Computed values

- Y3ScO6 (space group Cmc2_1): r2SCAN meta-GGA electric field gradient (EFG) V_zz at scandium nuclei -6.24 ×10²¹ V/m², Sc quadrupolar asymmetry parameter η_Q 0.90, absolute value of the nuclear quadrupole coupling constant of scandium 33.2 MHz, highest NQR transition frequency for Sc 6.49 MHz
- TiP2S6 (space group Fdd2): r2SCAN meta-GGA electric field gradient (EFG) V_zz at titanium nuclei -1.74 ×10²¹ V/m², Ti quadrupolar asymmetry parameter η_Q 0.28, absolute value of the nuclear quadrupole coupling constant of titanium 10.4 MHz, highest NQR transition frequency for Ti 2.21 MHz, electric field gradient (EFG) V_zz at phosphorus nuclei 0.31 ×10²¹ V/m², P quadrupolar asymmetry parameter η_Q 0.93
- Ba3LaAl2O8 (space group P2/c): r2SCAN meta-GGA electric field gradient (EFG) V_zz at lanthanum nuclei -15.6 ×10²¹ V/m², La quadrupolar asymmetry parameter η_Q 0.14, absolute value of the nuclear quadrupole coupling constant of lanthanum 77.6 MHz, highest NQR transition frequency for La 16.6 MHz, electric field gradient (EFG) V_zz at aluminum nuclei -0.47 ×10²¹ V/m², Al quadrupolar asymmetry parameter η_Q 0.60
- Rb2NiCo2S4 (space group Fmmm): r2SCAN meta-GGA electric field gradient (EFG) V_zz at rubidium nuclei -2.97 ×10²¹ V/m², Rb quadrupolar asymmetry parameter η_Q 0.18, absolute value of the nuclear quadrupole coupling constant of rubidium 9.60 MHz, highest NQR transition frequency for Rb 4.83 MHz, electric field gradient (EFG) V_zz at nickel nuclei -11.8 ×10²¹ V/m², Ni quadrupolar asymmetry parameter η_Q 0.64
- Ag5ZnAl2 (space group Pbam): r2SCAN meta-GGA electric field gradient (EFG) V_zz at zinc nuclei 1.90 ×10²¹ V/m², Zn quadrupolar asymmetry parameter η_Q 0.03, absolute value of the nuclear quadrupole coupling constant of zinc 5.61 MHz, highest NQR transition frequency for Zn 1.68 MHz, electric field gradient (EFG) V_zz at aluminum nuclei -0.38 ×10²¹ V/m², Al quadrupolar asymmetry parameter η_Q 0.64
- La6CoCu2 (space group P21/c): r2SCAN meta-GGA electric field gradient (EFG) V_zz at cobalt nuclei -6.51 ×10²¹ V/m², Co quadrupolar asymmetry parameter η_Q 0.17, absolute value of the nuclear quadrupole coupling constant of cobalt 66.1 MHz, highest NQR transition frequency for Co 14.1 MHz, electric field gradient (EFG) V_zz at copper nuclei 2.49 ×10²¹ V/m², Cu quadrupolar asymmetry parameter η_Q 0.72
- BaCa2Au2 (space group Cmc2_1): r2SCAN meta-GGA electric field gradient (EFG) V_zz at barium nuclei -5.61 ×10²¹ V/m², Ba quadrupolar asymmetry parameter η_Q 0.52, absolute value of the nuclear quadrupole coupling constant of barium 32.0 MHz, highest NQR transition frequency for Ba 16.7 MHz
- SrSn2P2 (space group R-3m): r²SCAN+rVV10 electric field gradient (EFG) V_zz at phosphorus nuclei -3.10 ×10²¹ V/m², P quadrupolar asymmetry parameter η_Q 0.00
- Ni3Fe(PO4)4 (space group Pm): r²SCAN+U electric field gradient (EFG) V_zz at iron nuclei 5.51 ×10²¹ V/m², Fe quadrupolar asymmetry parameter η_Q 0.91
- filled skutterudite NdFe4P12: r2SCAN meta-GGA electric field gradient (EFG) V_zz at neodymium nuclei 0.00 ×10²¹ V/m², electric field gradient (EFG) V_zz at iron nuclei 2.89 ×10²¹ V/m², Fe quadrupolar asymmetry parameter η_Q 0.00, electric field gradient (EFG) V_zz at phosphorus nuclei -5.47 ×10²¹ V/m², P quadrupolar asymmetry parameter η_Q 0.70
- Cs3Bi2I6Cl3 (space group P-3m1): r²SCAN+rVV10 electric field gradient (EFG) V_zz at bismuth nuclei -3.87 ×10²¹ V/m², Bi quadrupolar asymmetry parameter η_Q 0.00, absolute value of the nuclear quadrupole coupling constant of bismuth 39.5 MHz, highest NQR transition frequency for Bi 6.58 MHz, electric field gradient (EFG) V_zz at iodine nuclei 46.1 ×10²¹ V/m², I quadrupolar asymmetry parameter η_Q 0.00
- LiBa2OsN4 (space group P2_1/m): r2SCAN meta-GGA electric field gradient (EFG) V_zz at lithium nuclei 0.29 ×10²¹ V/m², Li quadrupolar asymmetry parameter η_Q 0.19, absolute value of the nuclear quadrupole coupling constant of lithium 0.281 MHz, highest NQR transition frequency for Li 0.141 MHz
- Pd7Pt2Bi2 (space group Imm2): r2SCAN meta-GGA electric field gradient (EFG) V_zz at bismuth nuclei -12.0 ×10²¹ V/m², Bi quadrupolar asymmetry parameter η_Q 0.49, absolute value of the nuclear quadrupole coupling constant of bismuth 122 MHz, highest NQR transition frequency for Bi 19.9 MHz
- MoMn2GeN (space group P4/mmm): r2SCAN meta-GGA electric field gradient (EFG) V_zz at molybdenum nuclei -16.9 ×10²¹ V/m², Mo quadrupolar asymmetry parameter η_Q 0.00, absolute value of the nuclear quadrupole coupling constant of molybdenum 8.98 MHz, highest NQR transition frequency for Mo 2.70 MHz, electric field gradient (EFG) V_zz at manganese nuclei -6.59 ×10²¹ V/m², Mn quadrupolar asymmetry parameter η_Q 0.91
- Rb2CuAuBr2Cl4 (space group I4/mmm): r²SCAN+rVV10 electric field gradient (EFG) V_zz at rubidium nuclei 1.27 ×10²¹ V/m², Rb quadrupolar asymmetry parameter η_Q 0.00, absolute value of the nuclear quadrupole coupling constant of rubidium 4.11 MHz, highest NQR transition frequency for Rb 2.06 MHz, electric field gradient (EFG) V_zz at copper nuclei -3.98 ×10²¹ V/m², Cu quadrupolar asymmetry parameter η_Q 0.00
- In5GaBi (space group P4/mmm): r2SCAN meta-GGA electric field gradient (EFG) V_zz at gallium nuclei 0.10 ×10²¹ V/m², Ga quadrupolar asymmetry parameter η_Q 0.00, absolute value of the nuclear quadrupole coupling constant of gallium 0.401 MHz, highest NQR transition frequency for Ga 0.201 MHz, electric field gradient (EFG) V_zz at bismuth nuclei 1.52 ×10²¹ V/m², Bi quadrupolar asymmetry parameter η_Q 0.00
- RaSrCo2O6 (space group Amm2): r²SCAN+U electric field gradient (EFG) V_zz at radium nuclei 31.1 ×10²¹ V/m², Ra quadrupolar asymmetry parameter η_Q 0.28, electric field gradient (EFG) V_zz at strontium nuclei 5.31 ×10²¹ V/m², Sr quadrupolar asymmetry parameter η_Q 0.13, absolute value of the nuclear quadrupole coupling constant of strontium 39.1 MHz, highest NQR transition frequency for Sr 6.52 MHz
- SrIrAl3 (space group Imma): r2SCAN meta-GGA electric field gradient (EFG) V_zz at strontium nuclei 2.67 ×10²¹ V/m², Sr quadrupolar asymmetry parameter η_Q 0.11, absolute value of the nuclear quadrupole coupling constant of strontium 19.7 MHz, highest NQR transition frequency for Sr 3.28 MHz
- BaRu2C2 (space group Fddd): r2SCAN meta-GGA electric field gradient (EFG) V_zz at barium nuclei -4.84 ×10²¹ V/m², Ba quadrupolar asymmetry parameter η_Q 0.21, absolute value of the nuclear quadrupole coupling constant of barium 27.6 MHz, highest NQR transition frequency for Ba 13.9 MHz, electric field gradient (EFG) V_zz at ruthenium nuclei 6.41 ×10²¹ V/m², Ru quadrupolar asymmetry parameter η_Q 0.67
- La9Ga4 (space group I4/m): r2SCAN meta-GGA electric field gradient (EFG) V_zz at gallium nuclei 1.55 ×10²¹ V/m², Ga quadrupolar asymmetry parameter η_Q 0.62, absolute value of the nuclear quadrupole coupling constant of gallium 6.41 MHz, highest NQR transition frequency for Ga 3.40 MHz
- Cs3Rb2Br5 (space group C2/m): r²SCAN+rVV10 electric field gradient (EFG) V_zz at rubidium nuclei 0.81 ×10²¹ V/m², Rb quadrupolar asymmetry parameter η_Q 0.10, absolute value of the nuclear quadrupole coupling constant of rubidium 2.62 MHz, highest NQR transition frequency for Rb 1.31 MHz
- Zr5C4N (space group R-3m): r2SCAN meta-GGA electric field gradient (EFG) V_zz at nitrogen nuclei -0.94 ×10²¹ V/m², N quadrupolar asymmetry parameter η_Q 0.00, absolute value of the nuclear quadrupole coupling constant of nitrogen 0.467 MHz, highest NQR transition frequency for N 0.350 MHz
- Ni3PdN (space group Pm-3m): r2SCAN meta-GGA electric field gradient (EFG) V_zz at nickel nuclei 2.28 ×10²¹ V/m², Ni quadrupolar asymmetry parameter η_Q 0.00, absolute value of the nuclear quadrupole coupling constant of nickel 8.95 MHz, highest NQR transition frequency for Ni 4.47 MHz, electric field gradient (EFG) V_zz at nitrogen nuclei 0.00 ×10²¹ V/m²
- PbLa2S4 (space group I-42d): r2SCAN meta-GGA electric field gradient (EFG) V_zz at sulfur nuclei 2.93 ×10²¹ V/m², S quadrupolar asymmetry parameter η_Q 0.76, absolute value of the nuclear quadrupole coupling constant of sulfur 4.92 MHz, highest NQR transition frequency for S 2.68 MHz